Simulation summary

Formula & Space group & Case & Method & Remark & Substitution energy E_sub [eV] \\
\hline
HfRh₆Si₄ & P-6m2, no. 187 & Rh-site Ir (5-fold site), 1-in-18 replacement & rVV10 & doubtful: it includes the strain energy of another functional's geometry & 0.24 \\
In2AsSb & P4/nmm & Si substituting for As, 1 in 8 & r2SCAN & doubtful & 0.97 \\